Calculated properties

| Compound | Space group | Functional | Volume [Å³ per atom] |
|---|---|---|---|
| Sr2CdSb2 | Cmc21 | AM05 | 33.0 |
| tetragonal Ag1 Au5 Cd2 | I4/mmm, no. 139 | HISS | 18.0 |
| IrCu2Al3 | P-3m1 | mBEEF | 13.0 |
| tetragonal Cu3 Sb1 Te4 | I4̄2m, no. 121 | optB88-vdW | 28.7 |
| tetragonal Ga6 La1 Pd1 | P4/mmm, no. 123 | optB88-vdW | 19.9 |
| cubic Au1 Cl3 Li4 | Pm3̄m, no. 221 | GGA-PBEsol | 17.1 |
| V2AlC | R3m | r²SCAN+rVV10 | 11.8 |
| rhombohedral Cd5 S1 Se3 Te1 | R3m, no. 160 | Stillinger-Weber (force field) | 28.2 |